## the gas-phase silylation InF3 + SiH4 → In(SiH3)F2 + HF
CCSD(T)//ωB97X-D3(BJ) results
remark: not checked against measurements; its basis overbinds saddles with such heavy atoms, so the barrier is probably too low
singlet TS enthalpy relative to isolated reactants (T = 298 K): 87.7 kJ/mol

## the gas-phase protolysis Pt(CH3)2(cod) + HI → Pt(CH3)(cod)I + CH4, cod: 1,5-cyclooctadiene
ωB97M-V//ωB97X-D3(BJ) results
remark: this method missed its lab check on activation energies
singlet TS enthalpy relative to isolated reactants (T = 298 K): 26.2 kJ/mol

## gas-phase reaction TiCp(OMe)3 + H2O → Ti(OH)(OMe)3 + CpH
CCSD(T)//PBE0-D3(BJ) results
remark: not checked against measurements; the barrier from the reactants' complex may be much higher
single-step enthalpy barrier at 298 K from separated reactants: 87.8 kJ/mol

## gas-phase reaction BiH2(OEt) → BiH3 + MeCHO
CCSD(T)//PBE0-D3(BJ) results
remark: not checked against measurements
enthalpy of activation at 298 K (one step): 205.8 kJ/mol

## gas-phase reaction GaH2(OEt) → GaH3 + MeCHO
r2SCAN-D4//PBE0-D3(BJ) results
remark: not checked against measurements; the saddle lies below the separated products
enthalpy of activation at 298 K (one step): 107.3 kJ/mol

## gas-phase reaction Al(CH3CH(CH2)CH3)2(iPr-amd) → Al(CH3CH(CH2)CH3)(iPr-amd)(CH3) + CH3CHCH2, iPr-amd: N,N'-diisopropylacetamidinate
RPBE//PBE0-D3(BJ) results
remark: the same calculation in ωB97M-V missed its lab check on main-group barriers
activation enthalpy at 298 K (one step): 226.5 kJ/mol

## gas-phase reaction GeMe3(nBu) → GeHMe3 + C4H8, C4H8: 1-butene
CCSD(T)//PBE0-D3(BJ) results
remark: not checked against measurements
enthalpy of activation at 298 K (one step): 381.7 kJ/mol

## gas-phase reaction MoOCl4 + SiH(OSiH3)3 → MoO(Si(OSiH3)3)Cl3 + HCl, second reactant: a molecular model of a hydride; surface modeled: silica
ωB97M-V//ωB97X-D3(BJ) (ωB97X-V for some structures) results
remark: not checked against measurements
singlet TS enthalpy relative to isolated reactants (T = 298 K): 103.6 kJ/mol